HfTa₂Nb₂N₅ in I4mm, biaxially strained by +0.75% in the (001) plane by PBEsol → lattice constant a 3.120 Å, lattice constant c 22.24 Å, density 12.21 g/cm³, mean distance to the nearest neighbour 2.185 Å, longest distance from N to its first shell of neighbours 2.356 Å, strain normal to the (001) plane -0.361 %
Hf₂MoMnAl₂ in Amm2 by PBE → lattice constant a 8.612 Å, lattice constant b 5.247 Å, lattice constant c 8.907 Å, density 9.272 g/cm³, mean distance to the nearest neighbour 2.693 Å, shortest distance from Mo to its first shell of neighbours 2.512 Å